Calculated properties

When Re3Fe2Co3 (Pm, no. 6) is calculated with PBEsol, the electronic DOS in a window of about ±0.4 eV centered on the Fermi energy is 1.032 states/eV per atom and the maximum local spin moment is 2.383 μB.
When Ru2PtMn (Pmmm, no. 47) is calculated with HSE06, the electronic DOS in a window of about ±0.4 eV centered on the Fermi energy is 0.502 states/eV per atom and the maximum local spin moment is 3.838 μB.
When HfTiPd2Ni2Al2 (Pmn2_1, no. 31) is calculated with AM05, the electronic DOS in a window of about ±0.4 eV centered on the Fermi energy is 0.676 states/eV per atom.
When GeIn4STe6 (P-3m1, no. 164) is calculated with vdW-DF3-opt1, the electronic DOS in a window of about ±0.4 eV centered on the Fermi energy is 0.372 states/eV per atom.
When Fe3Pt12Cu (P4/mmm) is calculated with HSE06 (remark: not the ground state), the electronic DOS in a window of about ±0.4 eV centered on the Fermi energy is 0.440 states/eV per atom, the spin polarisation of the electronic states near the Fermi level is -4.00 % and the maximum local spin moment is 3.828 μB.
When Sr5Ga5Si (P-6m2, no. 187) is calculated with vdW-DF, the electronic DOS in a window of about ±0.4 eV centered on the Fermi energy is 0.360 states/eV per atom.
When Pt2Cu4Al9 (P-3m1) is calculated with HSE06, the electronic DOS in a window of about ±0.4 eV centered on the Fermi energy is 0.195 states/eV per atom.
When Al4Zr2C5 (R-3m, no. 166) (biaxial ε_∥ = -1.5%, (10-10) plane) is calculated with r2SCAN, the electronic DOS in a window of about ±0.4 eV centered on the Fermi energy is 0.153 states/eV per atom, the strain energy per atom is 7.395 meV atom⁻¹ and the average in-plane stress (tensile positive) is -6.709 GPa.